Calculated properties

A (110) slab of Bi2(SeO3)2(SeO4) (space group C2/c) was studied in r²SCAN, where its surface energy σ equals 0.30 J/m2.
disilicon dinitride oxide (Si2ON2) (space group Cmc21) was studied in HSE06, where its calculated band-gap energy equals 6.61 eV.
The (210) surface of CsH2AsO4 (space group Fdd2) was studied in r2SCAN+rVV10, where its surface energy σ equals 0.36 J/m2.
CrCl2F (space group C2/m) was studied in r2SCAN+rVV10 (remark: the magnetic order is undecided), where its maximum on-site magnetic moment equals 2.42 μB, its saturation magnetic polarisation Js equals 0.43 T and its min(E_non-FM) − EFM equals 0.0 meV per magnetic atom.
Er2Ni2Al (space group Immm) was studied in r²SCAN (remark: 4f moments left out), where its net magnetic moment μ equals 0.00 μB per atom.
Within r²SCAN, Ba2Mg(BO3)2 (space group R-3m) is found to have a density of 5.05 g/cm³, an E_compound − E_competing phases of -32 meV per atom and a cohesive energy per atom of 6.22 eV per atom.
Within r2SCAN+U+rVV10, Cu6Mn9O20 (space group Cm) is found to have a volume of 10.4 A^3/atom.
Within r²SCAN, Cu2ZnSiSe2S2 (space group C2) is found to have a density of 4.73 g/cm³, an E_compound − E_competing phases of 10 meV per atom and a cohesive energy per atom of 3.69 eV per atom.
quadruple perovskite NdCu3Fe4O12 was studied in r2SCAN+U+rVV10, where its heat of formation equals -1.58 eV per atom.
InGaTeS2 (space group Cmc21) was studied in HSE06, with r2SCAN's spin-orbit correction, where its calculated absorber band gap in the cell equals 1.90 eV.
Cu6ZrWS8 (space group F-43m) was studied in r2SCAN+rVV10, where its density equals 4.69 g/cm³, its E_compound − E_competing phases equals 60 meV per atom and its cohesive energy per atom equals 4.59 eV per atom.
a Mg3NF3(210) slab (space group Pm-3m) was studied in r²SCAN, where its surface energy σ equals 1.42 J/m2.
ilmenite-type ZnSiO3 (space group R-3) was studied in r²SCAN, where its density equals 5.24 g/cm³, its E_compound − E_competing phases equals 115 meV per atom and its cohesive energy per atom equals 5.31 eV per atom. When it is measured, the density is 5.253 g/cm³ (ilmenite, X-ray density, powder X-ray diffraction).
brannerite-type MnV2O6 (space group C2/m) was studied in r2SCAN+U+rVV10 (remark: the magnetic order is undecided), where its net magnetic moment μ equals 0.56 μB per atom.
The (121) surface of Fe2NiB (space group Pnma) was studied in r²SCAN, where its surface energy σ equals 2.53 J/m2.
Within r²SCAN, a ZrNiGa(11-21) slab (space group P-62m) (no spin) is found to have a surface energy σ of 1.88 J/m2.
elemental sulfur (S) (space group Pbcn) was studied in r2SCAN+D4, where its density equals 2.05 g/cm³ and its E_compound − E_competing phases equals 17 meV per atom. When it is measured, the density is 2.016 g/cm³ (S20).
Ti2NbC3 (space group Pnma) was studied in PBEsol+DMFT at 600 K with a fixed double counting, where its magnetic-ion character at the poorer band edge in DMFT, set to 0 if gapless or if a wide band determines the gap equals 0.00 %.
Within r²SCAN, Sr2Pt3O8 (space group C2/m) (no spin) is found to have a heat of formation of -1.49 eV per atom.
Fe3O2(O2)3 (space group R-3m) was studied in r2SCAN+U, where its maximum on-site magnetic moment equals 3.86 μB, its saturation magnetic polarisation Js equals 0.00 T, its magnitude of the spin polarization at the Fermi level equals 0.00 % and its min(E_non-FM) − EFM equals -168 meV per magnetic atom.
Within r²SCAN, LiMnIrH6 (space group F-43m) is found to have an average energy required to remove all H2 of 0.70 eV per molecule and a theoretical gravimetric H2 release capacity of 2.32 %.
CaSbF5 (space group Pbcm) was studied in r²SCAN, where its compression modulus equals 57 GPa.
Within r2SCAN+rVV10, AgHgSbSe2 (space group P21/m) is found to have a volume of 28.4 A^3/atom.
Within r²SCAN, Sc2ReOs3 (space group P63/mmc) is found to have a shear elastic modulus of 55 GPa and a Young's modulus E of 155 GPa.